[HSE06 on r2SCAN+rVV10 geometries] 2H-MoSe2 (P63/mmc) with Si on 2.08% of the Se sites (6.7×10²⁰ cm⁻³), bulk layered crystal, periodic array of neutral dopants, at the undoped r2SCAN+rVV10 lattice, no spin-orbit coupling (remark: not checked against measurements): energy of the conduction-band valley on the K→H line at 0.25 of its length relative to the CB minimum, undoped host = 0.170 eV, variation with doping of E_c − E_CBM for the valley at 0.25 of the way from K to H = -0.019 eV, E_v − E_v,K (undoped host) = 0.272 eV, doped-minus-undoped depth of the valence valley at K below the valence band edge = -0.094 eV
[TASK on r2SCAN+rVV10 geometries] 2H-WSe2 (P63/mmc) substitutionally doped with bromine to 3.2×10²⁰ cm⁻³ (1% of the selenium sites), layered bulk, periodic dopants (q = 0), undoped r2SCAN+rVV10 cell, w/o SOC (remark: not checked against measurements; its carriers are neither clearly free nor bound): energy of the conduction-band valley on the K→H line at 0.25 of its length relative to the CB minimum, undoped host = 0.186 eV, E_v − E_v,K (undoped host) = 0.222 eV, doped-minus-undoped depth of the valence valley at K below the valence band edge = -0.006 eV